DFT results

Q: What does DFT (PBEsol) give for a neutral Li interstitial in La2Y3LuO9 (P3m1) (45-atom cell, from the pure elements)?
A: The formation energy is 1.56 eV.

Task: estimate the r2SCAN meta-GGA result for orthorhombic SnGe3O8 (Pmmm).
Answer: calculated widest gap near the Fermi level 1.952 eV and calculated gap between filled and empty levels 1.952 eV